Calculations on Ca3InN3 (space group P63/m) with HISS+SOC yield a calculated lowest direct band-gap energy E_dir of 2.372 eV.

With mBEEF, we obtain for Cd4ZnSSe4 (space group R3m, no. 160) a calculated lowest direct band-gap energy E_dir of 1.312 eV.